Simulation summary

## YCu2 (Imma, orthorhombic)
r2SCAN results
shear modulus G: 18 GPa
elastic modulus: 51 GPa

## Na6CdI8 (Fm-3m), (311) surface
r2SCAN results
surface energy σ: 0.21 J m-2

## Tm3AsS2 (Immm, orthorhombic)
r2SCAN results
mean atomic volume: 21.0 Å³ per atom

## LiNi3O4 (C2/m, monoclinic)
Boltzmann equation in r²SCAN+U results
average phonon linewidth-to-frequency ratio at 300 K from the Boltzmann transport equation with r2SCAN+U: 2.02 %

## Ti3Ir2In3 (P-62m)
the Boltzmann equation for a metal (on r²SCAN's electron-phonon coupling, with PBEsol's spin-orbit correction) results
conduction-electron mean free path at 300 K calculated with r2SCAN plus any correction for spin-orbit interaction: 7.2 nm
phonon contribution to the electrical resistivity at 300 K: 61.76 uOhm cm
r2SCAN square-wire resistivity ρ (w = 8 nm, T = 300 K, any SOC correction included): 55.2 uOhm cm
electron transport relaxation time τ_tr at 300 K (Drude model, r2SCAN, incl. any SOC correction): 19.1 fs
r2SCAN electrical resistivity anisotropy ratio (max/min, including any SOC correction): 2.39
electrical resistivity due to phonon scattering at 300 K in the direction of highest conductivity (r²SCAN plus any spin-orbit coupling correction): 37.78 uOhm cm

## Sc3AlB4 (Pmmm, orthorhombic)
r2SCAN results
net magnetization: 0.00 μB/atom

## WCo2B4 (Immm, orthorhombic)
r²SCAN with the coupling to phonons results
r2SCAN Sommerfeld coefficient: 4.12 mJ/(mol K²)

## Li3Au13 (Im-3m, cubic)
r2SCAN results
density ρ: 16.07 g/cm³
E_compound − E_competing phases: 3 meV per atom
cohesive energy: 3.32 eV/atom
DOS at E_F: 0.31 per eV per atom

## Ge2Se3 (R-3m, rhombohedral)
r²SCAN+rVV10 results
phonon mean free path at 50% cumulative lattice thermal conductivity at 300 K (BTE, r2SCAN): 9.4 nm
r2SCAN BTE 4ph share of heat-carrying phonon scattering at T = 300 K: 6.0 %

## CrP2O7 (P21/c, monoclinic), temperature: 300
r²SCAN+U results
remark: without scattering by spins
κ_l,avg (300 K, isotopically pure, BTE, r²SCAN+U): 4.16 W/m-K

## (310) γ′-Fe4N surface (Pm-3m, cubic)
r2SCAN results
surface energy σ: 1.98 J m-2

## BaCuScTe3 (Cmcm, orthorhombic)
r2SCAN results
shear modulus G: 23 GPa
elastic modulus: 59 GPa